| Formula | Space group | System | Functional | Remark | Result |
|---|---|---|---|---|---|
| P | Pa-3 | at 3 GPa | PBEsol+D3(BJ) | doubtful | density of states N(E) averaged over approximately E_F ± 0.4 eV 0.338 states/eV per atom |
| BaCa2Sn | Cmcm, orthorhombic | - | DFT-r2SCAN | - | cell length a 5.169 Å; unit cell dimension b 13.58 Å; length of lattice vector c 9.122 Å; crystallographic density D_x 3.487 g/cc; average nearest-neighbor distance ⟨d_NN⟩ 3.384 Å |